DFT (r2SCAN) run on monoclinic Cu3AsS3 (space group C2/c) finished: effective mass of electrons at an angle of 19° to the crystallographic c axis = 0.41 m₀, electron effective mass along the b axis = 0.62 m₀, m_n* at 19° to the bc-plane normal = 1.5 m₀